First-principles data

[r2SCAN] GaAs, Asᵢ, charge +1 (remark: such values missed their lab check; one k-point can split like atoms by about 0.3 eV): initial-state chemical shift of the arsenic 3d binding energy for one atom 0.0 Å from the centre of the defect, referenced to the perfect lattice = 0.42 eV, initial-state chemical shift of the As 3d binding energy with respect to the defect-free host, averaged over 2 atoms located 2.4 Å from the center of the defect = 0.54 eV, initial-state chemical shift of the arsenic 3d binding energy for one atom 3.3 Å from the centre of the defect, referenced to the perfect lattice = 0.19 eV, initial-state chemical shift of the arsenic 3d binding energy for one atom 3.4 Å from the centre of the defect, referenced to the perfect lattice = 0.20 eV, initial-state chemical shift of the As 3d binding energy with respect to the defect-free host, averaged over 2 atoms located 3.7 Å from the center of the defect = 0.24 eV, initial-state chemical shift of the arsenic 3d binding energy for one atom 4.2 Å from the centre of the defect, referenced to the perfect lattice = 0.40 eV